{"compound": "Pd2Sc3", "space_group": "#148", "system": "neutral Pd vacancy, Sc-rich environment, 30 atoms per supercell", "method": "PET-OMAD-S (machine-learned potential)", "defect formation energy [eV]": 0.6}